Simulation summary

Ga2AlP3 (I-4m2)
functional: GFN1-xTB (tight binding)
cell volume per atom: 22 Å³/atom

CdMg3S4 (Pmm2)
functional: DFT-r2SCAN
cell volume per atom: 23 Å³/atom